First-principles data

We ran HSE06 on IrPSe (space group P213) and found that its calculated energy band gap is 2.23 eV.